Compound & Space group & Theory & Net moment [μB per atom] \\
\hline
PdAu3 & I4/mmm & r²SCAN & 0.00 \\
tetragonal Pd$_2$SrGe$_2$ & I4/mmm & r²SCAN+rVV10 & 0.00 \\
Au2SO4 & I41/a & r²SCAN+rVV10 & 0.00 \\
tetragonal YS$_2$ & P4/nmm & r²SCAN & 0.00 \\
tetragonal NiLa$_2$N$_2$ & I4/mmm & r²SCAN+rVV10 & 0.00 \\
rhombohedral Zn$_4$KP$_3$ & R$\bar{3}$m & r²SCAN+rVV10 & 0.00 \\
orthorhombic Mo$_2$ScC$_3$ & Immm & r²SCAN & 0.00 \\
VCrH2 & P2/m & r²SCAN & 0.00 \\
TiK2OS2 & C2/c, No. 15 & r²SCAN+rVV10 & 0.00 \\
InVO4 & Cmcm & r²SCAN+rVV10 & 0.00 \\
Pt3Cd & Cmmm & r²SCAN & 0.00 \\
KSc2AsTe2 & P-3m1 & r²SCAN & 0.00 \\